Computed values

scandium-doped tetragonal ZrO₂ (space group P42/nmc) with Sc on 12.5% of its cation sites and compensating vacancies on 3.12% of its O sites, clamped to the polar phase's (111) plane at -2% biaxial strain, in its own lowest orientation, one quasi-random Zr28Sc4O62 cell | r2SCAN+rVV10 | mean atomic charge of Sc from Bader analysis: 2.12 e | mean atomic charge of Zr from Bader analysis: 2.69 e | mean atomic charge of O from Bader analysis: -1.35 e
antipolar orthorhombic (Pbca) Hf0.5Zr0.5O2 with Sc on 12.5% of the cation sites and compensating vacancies on 3.12% of the O sites, clamped to the polar phase's (001) plane at +2% biaxial strain, in its own lowest orientation, one quasi-random Hf14Zr14Sc4O62 cell | r2SCAN+rVV10 | mean atomic charge of Sc from Bader analysis: 2.13 e | mean atomic charge of Hf from Bader analysis: 2.72 e | mean atomic charge of Zr from Bader analysis: 2.68 e | mean atomic charge of O from Bader analysis: -1.36 e